CsPbGeO$_{3}$F (P$\bar{6}$m2) by r2SCAN0 -> calculated lowest direct bandgap 5.538 eV